First-principles data

## reaction IrO<sub>2</sub>Br<sub>2</sub>(g) + e⁻ → IrO<sub>2</sub>Br⁺(g) + Br(g) + 2e⁻
r²SCAN-D4//ωB97X-D3(BJ) results
remark: not checked against measurements
thermochemical threshold E<sub>th</sub>(0 K): 11.12 eV

## appearance of F⁺ from gaseous BrF<sub>3</sub> under electron impact (co-products: BrF<sub>2</sub> + 2 e⁻)
ωB97M-V//ωB97X-D3(BJ) results
remark: not checked against measurements
thermochemical threshold E<sub>th</sub>(0 K): 19.76 eV

## appearance of F⁺ from gaseous WF(NH<sub>2</sub>) under electron impact (co-products: W(NH<sub>2</sub>) + 2 e⁻)
ωB97M-V//ωB97X-D3(BJ) results
remark: not checked against measurements; a ground state's spin is unsure
thermochemical threshold E<sub>th</sub>(0 K): 23.56 eV

## gas-phase dissociative electron attachment e⁻ + Hf(CH2SiMe3)Cl3 → HfCl3 + CH2SiMe3⁻
ωB97M-V//ωB97X-D3(BJ) results
remark: not checked against measurements
thermochemical threshold E<sub>th</sub>(0 K): 2.72 eV

## TiH<sub>2</sub> + O⁻ channel of DEA to gaseous Ti(O)H<sub>2</sub>
B2GP-PLYP-D3(BJ)//ωB97X-D3(BJ) results
remark: not checked against measurements
thermochemical threshold E<sub>th</sub>(0 K): 5.84 eV

## the gas-phase dissociative electron attachment e⁻ + Pd(O2CH) → Pd⁻ + O2CH
PBE0-D3(BJ)//ωB97X-D3(BJ) results
remark: not checked against measurements
thermochemical threshold E<sub>th</sub>(0 K): 2.33 eV

## the gas-phase dissociative ionization e⁻ + Zr(OMe)4(OH2) → Zr(OMe)3(OH2)⁺ + OCH3 + 2 e⁻
ωB97M-V//ωB97X-D3(BJ) results
remark: not checked against measurements
thermochemical threshold E<sub>th</sub>(0 K): 9.36 eV

## the gas-phase ion-pair formation e⁻ + BClI2 → BI2⁺ + Cl⁻ + e⁻
B2GP-PLYP-D3(BJ)//ωB97X-D3(BJ) results
remark: not checked against measurements
thermochemical threshold E<sub>th</sub>(0 K): 8.10 eV

## the gas-phase dissociative electron attachment e⁻ + nPrOH → nPr + OH⁻, parent molecule: 1-propanol
B2GP-PLYP-D3(BJ)//ωB97X-D3(BJ) results
remark: not checked against measurements
thermochemical threshold E<sub>th</sub>(0 K): 2.15 eV

## gas-phase dissociative electron attachment e⁻ + IrCp(CO)(PH3) → IrCp(CO)⁻ + PH3
PBE0-D3(BJ)//ωB97X-D3(BJ) results
remark: not checked against measurements
thermochemical threshold E<sub>th</sub>(0 K): 0.99 eV

## gas-phase dissociative ionization e⁻ + GeMe3(O2CH) → GeMe2(O2CH) + CH3⁺ + 2 e⁻
ωB97M-V//ωB97X-D3(BJ) results
remark: not checked against measurements
thermochemical threshold E<sub>th</sub>(0 K): 13.22 eV

## reaction TaBr<sub>2</sub>(g) + e⁻ → TaBr⁺(g) + Br(g) + 2e⁻
r²SCAN-D4//ωB97X-D3(BJ) results
remark: not checked against measurements; a ground state's spin is unsure
thermochemical threshold E<sub>th</sub>(0 K): 11.87 eV